Computed values

Task: estimate the DFT-HSE06 result for Cu2HgGeS3Te (0 1 0) in Cm (slab thickness = 4.0 Å).
Answer: calculated energy band gap 2.23 eV

Q: What does DD-RSH-CAM give for B substituting for Sn in Ca2SnO4 in Pbam (1 in 4) (remark: doubtful)?
A: The calculated maximum gap around the Fermi energy is 3.972 eV.
In the lab, undoped Ca2SnO4 (Pbam) shows a band gap of 5.05 eV.

Task: estimate the DFT-PBEsol result for ordered Mg0.8Cd0.2Te in R3m.
Answer: Debye temperature from elastic constants 176.3 K

Task: estimate the LDA+U result for SmTl in Pm-3m.
Answer: density of electronic states g(E) within roughly 0.2 eV on either side of the Fermi level 4.076 states/eV per atom, average v_F 1.022 10⁵ m/s, spin polarization ratio near the Fermi energy 85.04 % and maximum local spin moment 5.583 μ_B